DFT results

r²SCAN predicts that F_O in low quartz (silica) (charge +1) has a Bader charge of O (one atom 3.6 Å from the defect's centre) of -1.61 e.

r2SCAN on r2SCAN+rVV10 geometries predicts that an O atom (in C5H6HfO; bonded to H and Hf, and to Hf of the surface) of the adsorbed product of the step (O)2Hf(C5H5)(NMe2)* + H2O → (O)2Hf(C5H5)(OH)* + HNMe2 (earlier: HfCp(NMe2)3 binds at O-H and loses NMe2 as HNMe2, then the grafted group loses NMe2 as HNMe2 to another O-H) on hydroxylated monoclinic HfO2(-111), with 2.3 terminal OH and 2.3 bridging OH per nm² (coverage 0.76 per nm²) (remark: the product may have lower forms) has a Bader charge of O (ground state) of -1.31 e, a Bader charge of O (with the core hole, counting its charge) of -0.82 e and an adsorbate's gain of Bader electrons with the core hole (which overstates the charge transfer) of 0.25.